Calculated properties

| crystal | space group | method | remark | result |
|---|---|---|---|---|
| C28H22N2O18Sm2 | P-1 | r²SCAN+rVV10 | 4f levels left out | energy above hull 171 meV/atom; density 2.34 g/cm³ |
| C12H14N2NiO8 | P-1 | r²SCAN+rVV10 | - | other spins edge below the valence band top 0.27 eV; other spins edge above the conduction band bottom 0.02 eV |
| C26H34N2O4S4 | P-1 | r²SCAN+rVV10 | - | volume 9.1 Å³ per atom |
| CsKZrSe3 | C2/c | r²SCAN+rVV10 | - | field gradient Vzz (Cs) -4.47 ×10²¹ V/m²; field gradient's asymmetry (Cs) 0.18; quadrupole coupling size (Cs) 0.371 MHz; highest NQR line (Cs) 0.079 MHz; field gradient Vzz (K) 1.13 ×10²¹ V/m²; field gradient's asymmetry (K) 0.76 |